Al substituting for Ta in ferroelectric LiTaO3 (R3c) (1 in 8) was studied in PBEsol+SOC, where its M_tot per cell equals 1.998 μ_B, its largest on-site spin moment equals 0.466 μ_B and its max. abs. orbital moment on a single atom equals 0.003 μ_B.
Within HSE, the (010) GaInS2Se surface (#8) (7.6 Å thick layer) is found to have an ionisation energy of 6.91 eV.
Within r2SCAN+D3(BJ)-ATM, a neutral Ti vacancy defect (8-fold site) in Ti5Ge3N (#193) (relative to the pure elements, supercell of 36 atoms) is found to have an energy of formation of 2.43 eV.
Within r²SCAN, a neutral Al vacancy defect (next to 8 Al, 2 Cu and 2 Ti) in Al9CuAgTi (#99) (simulation box of 24 atoms) is found to have a DOS near E_F (about ±0.4 eV) of 0.445 states/eV per atom.
Within LDA, a neutral Al-on-P antisite (site 3 of 4) in AlIn7P4As4 (#6) (relative to the pure elements, supercell of 32 atoms) (remark: doubtful: it includes the strain energy of another functional's geometry) is found to have an energy of formation of 1.91 eV.
Within rVV10, Hg substituting for Ga (site 2 of 4) in Ga4Al4TeSe7 (P3m1) (1 in 16) (remark: doubtful: the moment doesn't fit the electron count, so bands are partly filled on this k-mesh) is found to have a M_tot per cell of 0.715 μ_B and a largest on-site spin moment of 0.044 μ_B.
W substituting for vanadium in V2CaO5 (#59) (1-in-8 replacement) was studied in DD-RSH-CAM (remark: doubtful: the run may have ended in a false, metastable or unconverged electronic or spin state), where its computed widest band gap in the vicinity of the Fermi level equals 1.688 eV, its computed energy gap between occupied and unoccupied states equals 0.000 eV, its M_tot per cell equals 0.000 μ_B and its largest on-site spin moment equals 1.110 μ_B.
the (010) NiCrP surface (#62) (7.0 Å thick layer) was studied in r²SCAN (remark: not the ground state), where its work function Φ equals 4.60 eV.
The (100) surface of Al5P2As3 (C2) (17.7 Å film) was studied in r2SCAN+D4, where its EA equals 4.52 eV.
The (010) surface of Cu2SiS2Se (Imm2) (22.0 Å film) was studied in PBEsol+D3(BJ) (remark: doubtful: it includes the strain energy of another functional's geometry), where its specific surface energy equals 0.66 J m⁻².
A neutral H interstitial defect in Bi2Ba4O (#11) (relative to the pure elements, supercell of 28 atoms) was studied in r²SCAN, where its energy of formation equals 0.46 eV.
Within LDA, MgZr3Sc3Sn (Pm) is found to have a formation enthalpy of -0.20 eV per atom.
Within HSE, a (0001) film of ScZr3In3 (about 12 Å thick (on the ordered crystal's own axes), with Cd for the outermost In) is found to have a computed band gap E_g of 0.00 eV.
the (100) Pb2SeTe surface (#31) (4.5 Å thick layer) was studied in GGA-PBEsol, where its specific surface energy equals 0.24 J m⁻².
Within PET-OMat-S (machine-learned potential), Al substituting for Co in PdCo4Se8 (#119) (1-in-8 replacement) is found to have a substitutional energy of -0.74 eV.
Al5Cu2Ni2Ru (#38) was studied in SevenNet-l3i5 (machine-learned potential), where its incompressibility equals 155 GPa.
Within GGA-PBEsol, the (100) Mg5Sb surface (#65) (11.1 Å thick layer) is found to have a work function Φ of 3.71 eV.
BaZn2Al (R3m) was studied in GGA-PBEsol, where its DOS near E_F (about ±0.4 eV) equals 0.652 states/eV per atom.
A neutral Tl-on-Ca antisite in CaTl3 (Pm-3m) (32-atom cell, Ca-rich) was studied in LDA (remark: doubtful: it includes the strain energy of another functional's geometry), where its energy of formation equals 1.93 eV.
Ga3InSb4 (#221) was studied in GGA-PBEsol, where its DOS near E_F (about ±0.4 eV) equals 0.541 states/eV per atom.
Mg2Zn4S5Se (P1) was studied in HLE17, where its computed band gap E_g equals 3.45 eV.
Within mTASK, the (111) surface plane of cesium zirconium chloride (Cs2ZrCl6) (#225) (12.0 Å thick layer) is found to have an EA of 2.14 eV.
Within r²SCAN, the (110) Ag5Au surface (#123) (4.1 Å thick layer) (remark: doubtful) is found to have a work function Φ of 4.53 eV.
Ti3SnO8 (Immm) was studied in PET-MAD-S 1.6+D3(BJ) (machine-learned potential), where its volume per atom equals 10.8 Å3/atom.
A neutral Ga vacancy defect (8-fold site) in Ga9Cu2Ca3 (#12) (simulation box of 28 atoms) was studied in SOGGA, where its DOS near E_F (about ±0.4 eV) equals 0.331 states/eV per atom.
Sb substituting for Cr in Cr2LaSi2C (#123) (1-in-8 replacement) was studied in LDA, where its DOS near E_F (about ±0.4 eV) equals 0.656 states/eV per atom, its spin polarisation in the vicinity of the Fermi level equals 4.35 %, its M_tot per cell equals 4.102 μ_B and its largest on-site spin moment equals 0.831 μ_B.
Within r²SCAN, the (010) Hf2S3 surface (#12) (10.6 Å thick layer) is found to have a specific surface energy of 0.78 J m⁻².
Within HISS, the (110) surface of Sc4RuPd3 (P4/mmm) (6.8 Å film) is found to have a DOS near E_F (about ±0.2 eV) of 0.501 states/eV per atom.
Within GAM, Ti4Ta2MoWAl16 (Pm) is found to have a computed band gap E_g of 0.00 eV.
Within vdW-DF3-opt1, the (100) MgBa2S2I2 surface (#139) (9.9 Å thick layer) is found to have a computed minimum vertical band gap of 2.799 eV.
Ir substituting for Rh in ZnCo2RhSc4 (#166) (1-in-4 replacement) was studied in r²SCAN, where its DOS near E_F (about ±0.4 eV) equals 0.579 states/eV per atom, its spin polarisation in the vicinity of the Fermi level equals -2.63 %, its M_tot per cell equals 3.812 μ_B and its largest on-site spin moment equals 1.374 μ_B.
Within optPBE-vdW, BaMo3Se3 (P63/m) is found to have a formation enthalpy of -0.85 eV per atom.